First-principles data

compound	space group	system	theory	remark	result
W2S3Te	P2/m	neutral Te-on-W antisite (next to 5 S and 1 Te), 24-atom cell	r²SCAN+D3(BJ)	-	average nearest-neighbor outward relaxation at the defect site 0.208 Å; largest displacement of a host atom 0.435 Å
Ba2CuGe3	Fmmm	-	HSE12s	-	electronic DOS in a window of about ±0.4 eV centered on the Fermi energy 0.237 states/eV per atom
La$_6$ZrO$_{12}$	R$\bar{3}$	neutral zirconium on the lanthanum site, 38-atom supercell, elemental reference states	LDA	doubtful: it includes the strain energy of another functional's geometry	formation energy E$_f$ -2.0 eV
tetragonal CsAuBr3 perovskite	I4/mmm	(100) surface, 7.6 Å film	PET-OMat-S (machine-learned potential)	-	surface formation energy 0.1 J/m2
Fr2NaAsBr6	Fm-3m	P substituting for As, 1 in 4	PBE0	-	computed largest spacing between adjacent energy levels near the Fermi level 3.747 eV; computed electronic gap between occupied and empty levels 3.747 eV
W6PdIr	Pm-3	-	PBEsol	-	B$_0$ 317 GPa
YScInN$_3$ (010)	Pmmn	thickness t = 4.7 Å	LDA	doubtful: it includes the strain energy of another functional's geometry	surface formation energy 1.1 J/m2
CaZnIn	P31m	substitutional nickel impurity at the zinc site, substituted fraction x = 1/9	r2SCAN	-	electronic DOS in a window of about ±0.4 eV centered on the Fermi energy 0.553 states/eV per atom
NbPdSi	Pnma	-	optB88-vdW	-	electronic DOS in a window of about ±0.4 eV centered on the Fermi energy 0.570 states/eV per atom
MgCd$_3$Ti$_4$N$_8$	P1	-	SCAN	doubtful: it includes the strain energy of another functional's geometry	energy relative to the composition-weighted average of CdTiN$_2$ and MgTiN$_2$ in their Pna21 forms 15.23 meV per atom
Ti$_2$PBi (11$\bar{2}$0)	P6$_3$/mmc	thickness t = 7.3 Å	HSE06	-	electronic DOS in a window of about ±0.2 eV centered on the Fermi energy 0.411 states/eV per atom
BaCu2InS4	I-42m	neutral Ba vacancy, 32-atom cell	EV93	doubtful: the average over energy may be far from the value at the Fermi level itself, and can even change the other way	electronic DOS in a window of about ±0.4 eV centered on the Fermi energy 0.419 states/eV per atom